Al_Ge (site 2 of 3) in Ge3Si3N8 [No. 6] (1 in 6) was studied in PBE+D3 (remark: doubtful), where its net spin magnetization integrated over the cell equals 0.081 Bohr magnetons and its largest local magnetic moment (spin contribution) equals 0.148 Bohr magnetons.
Within r²SCAN, Sb_Si (site 4 of 5) in TiSiC2 [No. 8] (20% Sb) is found to have a unit-cell parameter a of 26.64 angstrom, a lattice parameter b of 3.247 angstrom, a lattice constant c of 5.657 angstrom, a mean dopant–neighbour distance over the 4 closest atoms of 2.103 angstrom and a ΔV_atom/V_atom of 4.267 %.
Within PET-OMAD-S (machine-learned potential), a (010)-oriented surface of PtNiSi2 [No. 26] (5.9 Å film) is found to have a surface energy per unit area of 2.21 J m-2.
Within r²SCAN, a (11-20)-oriented surface of MgScAlO4 [No. 160] (8.2 Å film) is found to have a surface energy per unit area of 1.42 J m-2.
Within PBE, a (11-20)-oriented surface of GaAlN2 [No. 156] (7.9 Å film) is found to have an electron affinity χ of 3.63 eV.
Within PBE, an atomically thin sheet of VSe2 is found to have a WF of 4.99 eV.
A (0001)-oriented surface of hexagonal GdCl3 (8.1 Å film) was studied in LDA, where its total magnetic moment per atom equals 1.75 Bohr magnetons per atom.
Within LAK, a (001)-oriented surface of TiO2 [No. 62] (18.0 Å film) is found to have an electron affinity χ of 3.75 eV. Experiment gives TiO2 (phase not stated) an electron affinity of 4.2 eV (approximate, solar cell photoanode).
Within r²SCAN, a (100)-oriented surface of Cs2TiBrICl4 [No. 107] (11.1 Å film) (remark: doubtful: it includes the strain energy of another functional's geometry) is found to have a surface energy per unit area of 0.09 J m-2.
A sheet of 2H-TaS2 [P63/mmc] (2 layers) was studied in LDA, where its density of states N(E) averaged over approximately EF ± 0.2 eV equals 0.754 states/eV per atom.
Within r²SCAN, Ti2WMoSi4 [Pmm2] (under +1.5% of biaxial strain in the (001) plane (on the ordered crystal's own axes)) is found to have a density of states N(E) averaged over approximately EF ± 0.4 eV of 0.404 states/eV per atom.
Within PW91, a (111)-oriented surface of CaCl2 [No. 225] (7.6 Å film) is found to have a calculated direct band gap of 5.289 eV. In the lab, bulk CaCl2 (Pnnm) shows a band gap of 10.5 eV (single crystal, XPS and quantum yield).